Simulation summary

Compound  Symmetry  Case  Method  Remark  Result
cubic Ta4Ge3C  No. 215  -  LDA  -  density ρ 9.763 g/cm^3; average nearest-neighbor distance ⟨dNN⟩ 2.201 Å; a-axis length 5.454 Å; first-shell ⟨d⟩ at the Ta site 2.024 Å
tetragonal CuAlO2  No. 123  -  LDA  doubtful  N(E) within ~0.2 eV of EF 0.249 states/eV per atom
monoclinic Co4Ni4Ge3Si5  No. 6  -  GGA-PBE  -  N(E) within ~0.4 eV of EF 0.389 states/eV per atom
cubic MnS2  No. 205  uniaxially strained by -1.5% along [111]  MACE-MPA-0 (machine-learned potential)  -  atomic volume 13.6 Å³/atom
alpha-NaS  -  uniaxially strained by -2% along [1-100]  HSE06@PBE  -  calculated band gap Eg 1.80 eV
tetragonal ordered Ge0.25Si0.75  No. 115  -  GGA-PBEsol  -  density ρ 3.155 g/cm^3; average nearest-neighbor distance ⟨dNN⟩ 2.368 Å; a-axis length 3.880 Å; c 5.485 Å; average distance from the Ge site to its 4 nearest neighbors 2.392 Å
orthorhombic AuCuNiSn  No. 31  uniaxially strained by -0.5% along [001]  LDA  -  N(E) within ~0.2 eV of EF 0.464 states/eV per atom
trigonal Cd2MgSe3  No. 156  uniaxially strained by +1.5% along [1-100]  GGA-PBE  -  conduction-band effective mass 0.10 m_e